DFT results

## ZnAl2(0001) slab (P-3m1)
RPA, on RPBE's structures results
adsorption energy of OH in the random phase approximation: -0.68 eV

## Zn2Ge2SbP3 (C2)
r2SCAN+rVV10 results
magnetic moment per atom: 0.00 μB/atom

## Ga2Al3O8 (C2/m), (111) surface
the study of a molecule's splitting in DFT (r2SCAN, on a path from the gas that only a learned potential relaxed) results
remark: on (111)
activation barrier Ea for dissociative adsorption of NH3(g) calculated with the r2SCAN functional: 0.00 eV

## La7Cu16CoO32(100) slab (P1)
r2SCAN results
surface energy per unit area: 1.15 J/m^2